step from cyclo[C(CH2CH3)CCHCHCH]* and O* (initial state) to cyclo[C(CHCH3)CCHCHCH]* and OH* (final state) on the Ru(10-15) facet by harmonic transition-state theory on rev-vdW-DF2 (remark: this method missed its lab check on barriers) => log10 of the forward rate constant in s⁻¹ (200 °C, per site at unit coverages) 1.4, log10 of the forward rate constant in s⁻¹ (300 °C, per site at unit coverages) 3.5, log10 of the forward rate constant in s⁻¹ (400 °C, per site at unit coverages) 4.9, log10 of the backward rate constant in s⁻¹ (300 °C, per site at unit coverages) 3.8
CCHCHCC* fragmentation step giving CHCHC* + C2* on an Mo(321) slab by harmonic transition-state theory on rev-vdW-DF2 (remark: this method missed its lab check on barriers) => log10 of the forward rate constant in s⁻¹ (200 °C) 2.0, log10 of the forward rate constant in s⁻¹ (300 °C) 3.9, log10 of the forward rate constant in s⁻¹ (400 °C) 5.3, log10 of the backward rate constant in s⁻¹ (300 °C, per site at unit coverages) 1.2